First-principles data

With PBEsol, we obtain for Ga_Si (site 2 of 3) in wollastonite (CaSiO3) in No. 2 (on 1 of 6 sublattice sites) a total magnetization of the cell of 1 μB and a highest spin magnetic moment among all atomic sites of 0.155 μB.

Calculations on Mo2S3Te in No. 156 with r²SCAN+D3(BJ) yield a calculated largest energy gap near the Fermi level of 0.269 eV and a calculated highest occupied to lowest unoccupied eigenvalue gap of 0.269 eV.

Calculations on neutral Cu_i in CsCl-type CsI (Cs-rich limit, 32-atom supercell) with PBE yield a ΔEf of 2.95 eV.

Calculations on neutral V_P (site 2 of 2) in MgSiP2O8 in No. 38 (24-atom host supercell) with PBEsol+D3 yield a total magnetization of the cell of 3 μB and a highest spin magnetic moment among all atomic sites of 0.785 μB.

With PBEsol, we obtain for an isolated sheet of NiO2 (-1.5% in-plane biaxial strain) an electron affinity χ of 6.84 eV.

With PBE+D3(BJ), we obtain for the AgCuAl3 (11-20) surface in No. 156 (4.2 Å thick layer) a work function φ of 4.55 eV.

With revPBE, we obtain for a film with its surfaces parallel to the (0001) planes of Mg3Sn (approximately 10 Å thick, with In on the outermost Mg sites) (remark: doubtful) a DOS within ~0.2 eV of EF of 0.473 states/eV per atom.

With PET-OMat-S (machine-learned potential), we obtain for Sn_Al in InAlO3 in No. 161 (on 1 of 8 sublattice sites) a substitution energy E_sub of 4.82 eV.

With PBE, we obtain for pyrite-type PdF2 (remark: doubtful: a missing or small moment may come from starting with too little spin, or none) a calculated VBM–CBM gap of 0.00 eV.

Calculations on a film with its surfaces parallel to the (100) planes of GeTe (approximately 12 Å thick, with Sn on the outermost Ge sites) with PBEsol yield an average distance from each atom to its closest neighbor of 2.890 Å, a separation of the outermost nuclei along the surface normal of 9.044 Å and a nearest-neighbour separation between a substitutional atom and the host film of 2.920 Å.

With WC, we obtain for a film with its surfaces parallel to the (001) planes of MgO (approximately 8 Å thick, with Ni on the outermost Mg sites) a magnetic moment per atom of 0.43 Bohr magnetons per atom.

With HSEsol, we obtain for Hg_Al in Al2SbAs in No. 115 (doped with 5% mercury) (remark: doubtful) a total magnetization of the cell of 1 μB.

Calculations on MgSn4GeO6 in Pmm2 with rVV10 yield a calculated largest energy gap near the Fermi level of 0.605 eV and a calculated highest occupied to lowest unoccupied eigenvalue gap of 0.605 eV.

With PET-OMAD-S (machine-learned potential), we obtain for Si3Ge in P3m1 an E_form of 0.01 eV atom⁻¹.

With PBEsol, we obtain for neutral V_Si (next to 2 Ni, 2 Si and 5 Ti) in Ti3NiSi4 in No. 6 (32-atom host supercell) a mean outward relaxation of the nearest neighbours around the defect of -0.021 Å and a largest host-atom relaxation distance of 0.150 Å.

With AM05, we obtain for neutral Sc_In (site 1 of 3) in ScInN2 in No. 25 (supercell size: 24 atoms, reference: pure elements) (remark: doubtful: it includes the strain energy of another functional's geometry) a ΔEf of -4.51 eV.